Q: What does optPBE-vdW give for Pu₂O₂S in P3̄m1 (+0.8% uniaxial strain along [0001])?
A: The net magnetic moment is 2.00 μB per atom.